At the DFT (r2SCAN) level, BaGaGeH [#156] (in the unit cell of SrGaGeH) shows a mean distance from the Ba site to its 3 nearest neighbours of 2.500 Å.